According to r²SCAN, AuCuF<sub>6</sub> (space group R-3) has a computed gap between filled and empty levels of 0.123 eV.

At the optPBE-vdW level, a W<sub>Cd</sub> center in wurtzite cadmium(II) sulfide (1/18 substitution) shows a computed gap between filled and empty levels of 0.000 eV.

At the HSE level, a neutral V<sub>Sb</sub> center (site 1 of 7) in In<sub>6</sub>AlSb<sub>7</sub> (space group P1) (supercell size: 28 atoms) shows a computed gap between filled and empty levels of 0.000 eV.

According to mBEEF, a neutral Se<sub>i</sub> center in Sn<sub>4</sub>GeSSe<sub>9</sub> (space group P1) (supercell size: 30 atoms) has a computed gap between filled and empty levels of 0.000 eV.

According to HSE, a neutral Ge<sub>Sn</sub> center (next to 3 Ge and 1 Sn) in Sn<sub>3</sub>Ge<sub>2</sub>Si<sub>2</sub> (space group P1) (supercell size: 28 atoms) has a computed gap between filled and empty levels of 0.158 eV.

According to LDA, a Ga<sub>Cd</sub> center in ordered Cd<sub>0.125</sub>Zn<sub>0.875</sub>O (space group P3m1) (1/4 substitution) has a computed gap between filled and empty levels of 0.000 eV.

At the WC level, a Cl<sub>O</sub> center (site 1 of 3) in a sheet of SnI<sub>2</sub>O<sub>6</sub>F<sub>2</sub> (1/18 substitution) shows a computed gap between filled and empty levels of 0.507 eV.

According to GAM, a Ti<sub>Nb</sub> center (site 2 of 4) in TaNb<sub>7</sub>As<sub>3</sub>P<sub>5</sub> (space group C2) (1/14 substitution) has a computed gap between filled and empty levels of 0.000 eV.

At the LDA level, Ga<sub>5</sub>Al<sub>3</sub>As<sub>4</sub>Sb<sub>4</sub> (space group Cm) shows a computed gap between filled and empty levels of 0.019 eV.

According to DD-r2SCANH, an As<sub>Se</sub> center (6-fold site) in CsGaSe<sub>2</sub> (space group C2) (1/16 substitution) has a computed gap between filled and empty levels of 2.702 eV, a net spin moment of the cell of 1 μB and a largest spin moment on one atom of 0.384 μB.

According to HLE16, a Te<sub>Se</sub> center (site 5 of 5) in TiPt<sub>3</sub>S<sub>3</sub>Se<sub>5</sub> (space group Cm) (1/10 substitution) has a computed gap between filled and empty levels of 0.093 eV.

At the HSE level, a neutral Ag interstitial in TiAgF6 (space group P-1) (32-atom cell) (remark: doubtful: the run may have ended in a false, metastable or unconverged electronic or spin state) shows a computed gap between filled and empty levels of 0.000 eV.